Computed values

Q: What does GGA-PBE give for Cd2STe in P-4m2?
A: The lattice constant a is 4.431 Å, the lattice constant c is 6.235 Å, the density is 5.216 g/cm³ and the mean distance to the nearest neighbour is 2.661 Å.